Computed values

r2SCAN meta-GGA run on AgCu2Na2KP2 (P-3m1), neutral Cu monovacancy (V_Cu), at the Cu-rich extreme finished: formation energy = 1.3 eV
r2SCAN meta-GGA run on In5Pt3 (I4/mmm), neutral Pt monovacancy (V_Pt), at the Pt-rich extreme finished: formation energy = -0.3 eV
r2SCAN meta-GGA run on RuP2O6 (C2/c), neutral Ru monovacancy (V_Ru), at the Ru-rich extreme finished: formation energy = -1.4 eV
r²SCAN+U run on Hg4Ti6Ta4O25 (P2/c), neutral O vacancy, O-rich finished: formation energy = 0.8 eV
r²SCAN+rVV10 run on Zn2Sr3As2S2 (C2/c), neutral S monovacancy (V_S), at the S-rich extreme finished: formation energy = 4.2 eV
r2SCAN meta-GGA run on Co2ReWB2 (Pmn21), neutral Co monovacancy (V_Co), at the Co-rich extreme finished: formation energy = 1.5 eV
GGA-PBEsol run on LaY5W4Sb2O24 (P2), neutral W vacancy, W-rich finished: formation energy = 6.7 eV
r²SCAN+rVV10 run on Ba8Fe3GaS16 (Pm), neutral S vacancy, S-rich finished: formation energy = 0.0 eV
r2SCAN meta-GGA run on GaInMg3O6 (R3m), neutral O monovacancy (V_O), at the O-rich extreme finished: formation energy = 4.7 eV
r2SCAN meta-GGA run on TiSi2N4 (P63/mmc), neutral N monovacancy (V_N), at the N-rich extreme finished: formation energy = 1.9 eV
r2SCAN meta-GGA run on Y2NiS (Cmcm), neutral S vacancy, S-rich finished: formation energy = 4.9 eV
r2SCAN meta-GGA run on Ca15Ge8SiO32 (P1), neutral Ge vacancy, Ge-rich finished: formation energy = -0.3 eV
HSE06 hybrid DFT run on sapphire (Al2O3), neutral O monovacancy (V_O), at the O-rich extreme finished: formation energy = 7.1 eV
r2SCAN meta-GGA run on K5Li3BaMgNi2As4S4 (P-1), neutral S vacancy, S-rich finished: formation energy = 4.6 eV
r2SCAN meta-GGA run on IrBaO4 (P-1), neutral O monovacancy (V_O), at the O-rich extreme finished: formation energy = 1.6 eV
r2SCAN meta-GGA run on Ni4Co5 (I4/mmm), neutral Ni monovacancy (V_Ni), at the Ni-rich extreme finished: formation energy = 1.7 eV
r2SCAN meta-GGA run on Sn4Au4Hf3 (Cm), neutral Sn monovacancy (V_Sn), at the Sn-rich extreme finished: formation energy = 2.7 eV
r²SCAN+rVV10 run on Ag6BiO11C (Cc), neutral O monovacancy (V_O), at the O-rich extreme finished: formation energy = 0.3 eV
r²SCAN+U run on LiMg2AlV4O8 (I-42d), neutral V vacancy, V-rich finished: formation energy = 0.4 eV
r2SCAN meta-GGA run on Sc5As4Se (Immm), neutral Se monovacancy (V_Se), at the Se-rich extreme finished: formation energy = 4.4 eV
r2SCAN meta-GGA run on TaHfBiO6 (Pna21), neutral O monovacancy (V_O), at the O-rich extreme finished: formation energy = 5.2 eV
r2SCAN meta-GGA run on AlFe2Mn2WVSi (P-4m2), neutral Fe monovacancy (v_Fe), at the Fe-rich extreme finished: formation energy = 1.9 eV
r2SCAN meta-GGA run on NbPtAl (F-43m), neutral Pt vacancy, Pt-rich finished: formation energy = 5.1 eV
r2SCAN meta-GGA run on TaO5As (P41212), neutral O monovacancy (V_O), at the O-rich extreme finished: formation energy = 2.4 eV
r²SCAN+rVV10 run on ordered Hg0.25Cd0.75In2Se4 (P-4), neutral In monovacancy (V_In), at the In-rich extreme finished: formation energy = 3.7 eV
r2SCAN meta-GGA run on V3Ba6SbO16 (R3m), neutral O monovacancy (v_O), at the O-rich extreme finished: formation energy = 2.0 eV
r2SCAN meta-GGA run on RuIr3Ga4 (Im-3m), neutral Ir vacancy, Ir-rich finished: formation energy = 0.8 eV
r2SCAN meta-GGA run on Zr12Li25CN23 (P1), neutral N monovacancy (V_N), at the N-rich extreme finished: formation energy = 4.1 eV
r²SCAN+rVV10 run on Zr4HfSc7Ca4AsS23 (P1), neutral S monovacancy (V_S), at the S-rich extreme finished: formation energy = 3.9 eV
r²SCAN+rVV10 run on CdLaAsSe (P3m1), neutral Se monovacancy (V_Se), at the Se-rich extreme finished: formation energy = 3.8 eV
r2SCAN meta-GGA run on Pd3NiSc4 (Im-3m), neutral Pd monovacancy (V_Pd), at the Pd-rich extreme finished: formation energy = 2.1 eV
r2SCAN meta-GGA run on AlRh2B2 (Cmmm), neutral Al monovacancy (V_Al), at the Al-rich extreme finished: formation energy = 0.9 eV